Simulation summary

formula, system, functional, remark, result
"H-covered Si0.5Ge0.5(001)-2×1, strained to the lattice of Si (−2.0%)", "reaction H* + H* → H2(g) (recombinative desorption) at neighbouring atoms of two dimers in one row (Si-H and Ge-H), 2.36 nm² cell", RPBE//r2SCAN+rVV10, r2SCAN+rVV10 missed its lab check on barriers; one random arrangement of the alloy, "barrier height 1.71 eV; reverse reaction barrier relative to the adsorbed product state -0.12 eV; Ea,overall incl. desorption (largest energy increase from any state to a later one) 1.83 eV"
the Σ3 (77-8)/(-1-14)[1-10] asymmetric tilt grain boundary in bcc Mo, -, r2SCAN, -, shortest Mo–Mo interatomic distance 2.49 Å
an extra Al atom in amorphous Al2O3, mean over cells' lowest sites, r2SCAN+rVV10 on r2SCAN geometries, "not checked against measurements; a learned potential made the glass; a charge between them is left out, as it didn't stay on the guest", (+3/+1) CTL above the VBM 3.11 eV
Sc-doped wurtzite GaN with Sc on 8.33% of cation sites, "(0001) thin film under -1% biaxial strain, one quasirandom Ga44Sc4N48 supercell, monodomain state", r2SCAN, not checked against measurements, C11 351 GPa; C12 147 GPa; C13 109 GPa; C33 372 GPa; C44 88 GPa